Computed values

Ruddlesden–Popper Sr3Ti2O7
functional: a search for hops corrected in HSE06 (with a learned potential, which alone relaxed some or all structures)
migration barrier for interstitial Cu along the easiest path, by HSE06: 0.207 eV

trigonal LaFeTeO6 (P312), ion: Cu, by: interstitial, directions: 1
functional: HSE06 (on a learned potential's structures, which DFT didn't relax again where its forces were small, with any size correction from that potential's own relaxations, and in HSE06's lattice)
migration barrier for interstitial Cu along the easiest path, by HSE06: 0.239 eV

orthorhombic La4Ga6O15 (Ima2)
functional: HSE06 (on a learned potential's structures, which DFT didn't relax again where its forces were small, with any size correction from that potential's own relaxations, and in HSE06's lattice)
migration barrier for interstitial Cu along the easiest path, by HSE06: 1.417 eV

Pr3Ga5O12 garnet, ion: Cu, by: interstitial, directions: 1
functional: a search for hops corrected in HSE06 (with a learned potential, which alone relaxed some or all structures)
migration barrier for interstitial Cu along the easiest path, by HSE06: 0.32 eV